* fluorinated monoclinic HfO2(001), with 7.6 bridging F per nm², surface Hf atom (bonded to 4 O and 2 F, and to F of the adsorbate; 0.9 Å below the adsorbate-free surface's top heavy atom) beside intact adsorbed MoF6, coverage 0.95 per nm²: r2SCAN+rVV10 (remark: one of several forms of this termination; the surface is metastable, as it has a lower form; partly dissociated, with a bond stretched by over 18%; at best metastable, as a reacted form is lower) Hf-O bond length (min) 1.93 Å, maximum Hf–O bond length 2.37 Å, Hf-F bond length (min) 2.08 Å, maximum Hf–F bond length 2.16 Å, length of the Hf-F bond to the adsorbed species 2.15 Å